DFT results

gaseous V(NHMe)4, name: tetrakis(methylamido)vanadium | ωB97X-D3(BJ) | r(V-N) (center to ligand): 1.849 Å | smallest angle between two V–N bonds at the same V atom: 106 deg | maximum N-V-N angle: 115 deg
vapor-phase conversion of VCl4 to V(N(CH3)2)Cl3 by ligand exchange with SiH3N(CH3)2 (byproduct SiH3Cl) | ωB97X-D3(BJ) | length of the new vanadium–nitrogen bond in the first reaction product: 1.77 Å | Mayer bond order of the new V-N bond in the first product: 1.28 | Hirshfeld atomic charge of vanadium in product 1: 0.35 e | length of the newly formed Si–Cl bond in the second product: 2.05 Å | Mayer bond order of the second product's new silicon–chlorine bond: 1.13 | Hirshfeld partial charge q(Si) in the second product: 0.34 e